Simulation summary

Within DFT-PBEsol, Al3P2As in Imm2 (+2% uniaxial strain along [001], other dimensions held) is found to have a nearest-neighbor distance averaged over all atoms of 2.398 Å, a shortest As nearest-neighbour distance of 2.456 Å and a longest As–X distance (X = first-shell neighbor) of 2.471 Å.
Within PBE+D4, CuBeN in P21/c is found to have a calculated lowest direct bandgap of 1.059 eV.
CdHgSTe in P3m1 (+0.5% uniaxial deformation along [0001]) was studied in PBEsol+D3, where its average volume per atom equals 29 Å3/atom.
PrMn4Cu3O12 in Im-3 was studied in PBE+U, where its E_form equals -1.8 eV per atom.
β-Si3N4 in P63/m (+2.25% uniaxial strain along [0001]) was studied in PET-OMAD-S+D3(BJ) (machine-learned potential), where its lowest q = 0 optical phonon frequency ν_opt (minus sign if imaginary) equals 167.7 cm-1.
Within PBE0@PBE, Zn4PTe2Br in Pmm2 is found to have a calculated band gap of 2.3 eV.
AlVAs2I2 in Cm was studied in PBE+D3(BJ), where its shortest As nearest-neighbour distance equals 2.434 Å and its longest As–X distance (X = first-shell neighbor) equals 2.613 Å.
Within DFT-PBEsol, NbRuCoAl in P4mm ((001) in-plane biaxial strain of -1.6%) (remark: doubtful) is found to have a longest Co–X distance (X = first-shell neighbor) of 3.040 Å.
Pb2MgSe2Te in P-3m1 was studied in DFT-r2SCAN, where its average electron effective mass equals 0.24 m_e.
Within DFT-PBEsol, CaSrNF in R3m (+1% biaxial strain in the (0001) plane) (remark: without LO-TO splitting) is found to have a maximum zone-center phonon frequency (no LO-TO splitting) of 442 cm-1.
TiMoN2 in P-6 (+2% uniaxial deformation along [11-20]) was studied in DFT-r2SCAN, where its ⟨ε⊥⟩ equals -0.563 %.
NbWTe4 in P-6m2 was studied in rev-vdW-DF2, where its ρ equals 8.381 g/cm3, its nearest-neighbor distance averaged over all atoms equals 2.770 Å, its a-axis length equals 3.600 Å, its unit cell dimension c equals 13.89 Å and its mean Te-site bond distance (CN = 3) equals 2.770 Å.
NaBiZr2O6 in P4/mmm was studied in DFT-PBE (remark: doubtful), where its mh* (harmonic average over directions) equals 1.690 m_e.
Within DFT-PBE, Rb6InAlO6 in Cm is found to have an average electron effective mass of 0.41 m_e.
Within DFT (LDA), GeSiO4 in P21 ((001) in-plane biaxial strain of +3%) is found to have an average volume per atom of 15 Å3/atom.
Within PBE+D3, a 2D slab of Sb2STe2 (+1.5% equibiaxial in-plane strain) is found to have a strain-induced change in total energy of 3.592 meV atom⁻¹ and an average in-plane stress σ2D (+ tensile, − compressive) of 1.232 N/m.